{"formula": "Sn2Pd", "sg": "No. 142", "xc": "r2SCAN", "R at λ = 450 nm [%]": 66, "R at λ = 550 nm [%]": 66, "R at λ = 633 nm [%]": 63, "R at λ = 650 nm [%]": 63}
{"formula": "ZrZn2Ga3", "sg": "Cmmm", "xc": "r2SCAN", "single-crystal elastic constant C11 [GPa]": 167, "single-crystal elastic constant C12 [GPa]": 68.9, "single-crystal elastic constant C13 [GPa]": 66.9, "single-crystal elastic constant C22 [GPa]": 153, "single-crystal elastic constant C23 [GPa]": 71.6, "single-crystal elastic constant C33 [GPa]": 178}
{"formula": "BaCsSb", "sg": "No. 129", "xc": "r²SCAN+rVV10", "energy above the convex hull [meV per atom]": 50, "atomisation energy per atom [eV per atom]": 2.90, "volumetric mass density [g/cm³]": 4.21, "SOC-corrected formation energy [eV per atom]": -0.973}
{"formula": "AlIrPa", "sg": "No. 189", "xc": "r2SCAN", "mean Bader charge on protactinium atoms [e]": 1.57, "mean Bader charge on iridium atoms [e]": -3.06, "mean Bader charge on aluminum atoms [e]": 1.49}
{"formula": "ZnEuSbF", "sg": "No. 129", "xc": "r2SCAN", "bulk modulus K [GPa]": 53}
{"formula": "Zn6Pt5La3", "sg": "No. 59", "xc": "r2SCAN", "formation energy per atom [eV per atom]": -0.9}
{"formula": "GaPd5Sc6", "sg": "No. 65", "xc": "r2SCAN", "σ_abs/V for a small spherical nanoparticle in water at λ = 400–700 nm [μm²/μm³]": 28, "σ_abs/V for a small spherical nanoparticle in water at λ = 700–1350 nm [μm²/μm³]": 7.4}
{"formula": "SnTe2", "sg": "Pbca", "xc": "r²SCAN+rVV10", "electric field gradient (EFG) V_zz at tin nuclei [×10²¹ V/m²]": 0.34, "quadrupole asymmetry parameter for tin": 0.40, "electric field gradient (EFG) V_zz at tellurium nuclei [×10²¹ V/m²]": 59.9, "quadrupole asymmetry parameter for tellurium": 0.02}
{"formula": "hydrazine borane (BN2H7)", "xc": "r²SCAN + spin-orbit coupling", "hole-band spin splitting [meV]": 0.00, "spin-splitting parameter α of the valence band [eV Å]": 0.00, "CB spin splitting [meV]": 0.00, "spin-splitting coefficient α_CB [eV Å]": 0.00}
{"formula": "Ni2Co3Cr", "sg": "No. 12", "xc": "r2SCAN", "net spin moment [Bohr magnetons per atom]": 0.5}
{"formula": "BiPd2Sr2", "sg": "No. 71", "xc": "r²SCAN+rVV10", "reflectance trough wavelength [nm]": 390, "R_min at the reflectivity dip [%]": 36}
{"formula": "GaIrNiNb", "sg": "No. 119", "xc": "r2SCAN", "σ_abs/V for a small spherical nanoparticle in water at λ = 400–700 nm [μm²/μm³]": 9.0, "σ_abs/V for a small spherical nanoparticle in water at λ = 700–1350 nm [μm²/μm³]": 2.4}
{"formula": "ZnCuPtBa", "sg": "No. 160", "xc": "r2SCAN", "distance between the nearest platinum and zinc atoms [angstrom]": 2.55, "distance between the nearest copper and zinc atoms [angstrom]": 2.57, "distance between the nearest barium and copper atoms [angstrom]": 3.07}
{"formula": "Cu2PtSi", "sg": "Immm", "xc": "r2SCAN", "single-crystal elastic constant C44 [GPa]": 60.7, "single-crystal elastic constant C55 [GPa]": 65.2, "single-crystal elastic constant C66 [GPa]": 105}
{"formula": "Mg5ZrRh6", "sg": "Cmmm", "xc": "r2SCAN", "bulk resistivity times mean free path along the axis where the product is largest [×10⁻¹⁶ Ω m²]": 12.9}
{"formula": "Y3Pd12Cu", "sg": "P4/mmm", "xc": "r2SCAN", "bulk resistivity times mean free path along the axis where the product is largest [×10⁻¹⁶ Ω m²]": 30.1, "spin polarization of the current [%]": 4}